First-principles data

Crystal, Symmetry, Case, Theory, Rigidity modulus [GPa], Modulus of elasticity in tension [GPa], expt.
AgSbSe, Pbca, -, r²SCAN+rVV10, 14, 38, -
Li3CuBeS3, "Cm, monoclinic", -, r²SCAN, 30, 76, -
lithiated spinel LiMnO2, -, -, r²SCAN+U, 72, 179, -
HfNb2C3, "P6_3mc, hexagonal", non-spin-polarized, r²SCAN, 208, 503, -
Cu12Si12O37, "P1, triclinic", -, r²SCAN+U, 36, 95, -
TiO2, "P4_2/n, tetragonal", -, r²SCAN, 21, 55, "TiO2 (phase not stated): shear modulus 110 GPa (typical, dense ceramic), Young's modulus 289.4 GPa (single crystal)"
LiCa4Ni3N4, "Pccm, orthorhombic", -, PBEsol, 51, 130, -
Mn3Al, "I4/mmm, tetragonal", -, r²SCAN, 71, 173, -
Li3Co3Ga4, P-3, -, r²SCAN, 32, 77, -
CsRa4B3N6, "Im-3m, cubic", -, r²SCAN, 25, 66, -
spinel MnFe2O4, Fd-3m, -, r²SCAN+U, 65, 173, -
Mn3F8, "P2_1/c, monoclinic", -, r²SCAN+U, 22, 55, -
FeZn, "P4/mmm, tetragonal", -, r²SCAN, 56, 147, -
Mn3Pd, "Immm, orthorhombic", -, r²SCAN, 59, 149, -
Mg2V3Mo6N12, "P-31m, trigonal", -, PBEsol, 157, 391, -
TiVO3, "R3c, rhombohedral", -, r²SCAN+U, 83, 217, -